Computed values

| Crystal | Space group | Case | Functional | Remark | Seebeck coefficient at 900 K (doping 1e+18 per cm³) [μV/K] | Seebeck coefficient at 900 K (doping 1e+19 per cm³) [μV/K] | Seebeck coefficient at 900 K (doping 1e+20 per cm³) [μV/K] | Seebeck coefficient at 900 K (doping 1e+21 per cm³) [μV/K] |
|---|---|---|---|---|---|---|---|---|
| Cu2SnSe2S | Cmc21 | holes | r²SCAN+SOC | The undoped crystal's own electrons and holes change the coefficient by 10 μV/K or more up to 10¹⁹ per cm³ at 300 K, up to 10²⁰ at 600 K and up to 10²⁰ at 900 K, and the second set's often at heavier doping and lower temperature too. Those values, of which some even have their sign reversed, hang on the gap, and on giving electrons and holes the same relaxation time. r2SCAN usually makes a gap too narrow. HSE06 gives these bands a gap of 0.43 eV | -68 | -54 | 83 | 160 |
| AuInSnSe<sub>3</sub> | Cmcm | conduction electrons | HSE06+SOC | - | -129 | -401 | -247 | -95 |
| Zn5Te4S | Imm2 | holes | HSE06+SOC | - | 573 | 376 | 187 | 74 |
| Be<sub>2</sub>(BO<sub>3</sub>)(OH)·H<sub>2</sub>O | P1 | holes | r²SCAN+SOC | The holes are so heavy that they may hop rather than move in bands, which the calculation assumes | 859 | 661 | 462 | 263 |